crystal	symmetry	functional	alloy formation enthalpy from the Cmmm parent compounds TiGeO4 and ZrGeO4 [meV atom⁻¹]
ZrTiGe2O8	Immm	DFT-LDA	6.422